DFT results

RuCo2 in P-3m1; LDA (remark: not the ground state; doubtful: it includes the strain energy of another functional's geometry); E_f 0.18 eV/atom